Computed values

PtPdTe2Se2(010) surface (#14), 16.3 Å film by LDA (remark: doubtful: it includes the strain energy of another functional's geometry) => γ_surf 0.6 J m⁻²
NaHgPS4 (I-4), (100) surface, 15.9 Å film by HISS (remark: doubtful: it includes the strain energy of another functional's geometry) => γ_surf 0.1 J m⁻²
RbUAuTe3 (Cmcm), (110) surface, 8.3 Å film by r2SCAN (remark: doubtful: it includes the strain energy of another functional's geometry) => γ_surf 0.4 J m⁻²
BaPt3As (Cmcm), (110) surface, 10.9 Å film by MACE-MPA-0 (machine-learned potential) => γ_surf 0.7 J m⁻²
Y3Ag2Al (P-3m1), (10-10) surface, 8.7 Å film by TM (remark: doubtful: it includes the strain energy of another functional's geometry) => γ_surf 1.4 J m⁻²
UIrAl intermetallic (#189), (10-10) surface plane, 5.9 Å film by MACE-MPA-0 (machine-learned potential) => γ_surf 1.6 J m⁻²
clinopyroxene CaZnGe2O6(001) surface (#15), 7.9 Å film by r2SCAN => γ_surf 0.9 J m⁻²
GaAl4AsSb4(11-20) surface (#160), 6.4 Å film by vdW-DF-cx (remark: doubtful: it includes the strain energy of another functional's geometry) => γ_surf 0.7 J m⁻²
Al2GeTe(110) surface (#122), 19.0 Å film by PBEsol+D3 (remark: doubtful: it includes the strain energy of another functional's geometry) => γ_surf 0.8 J m⁻²
TaMnPt2 (I4/mmm), (100) surface, 7.7 Å film by PBEsol => γ_surf 2.7 J m⁻²
Rh3Ga intermetallic (#59), (100) surface plane, 8.7 Å film by HSE06 (remark: doubtful: it includes the strain energy of another functional's geometry) => γ_surf 1.7 J m⁻²
alpha-vanadium(V) oxide(100) surface (#59), 5.3 Å film by PBEsol => γ_surf 0.3 J m⁻²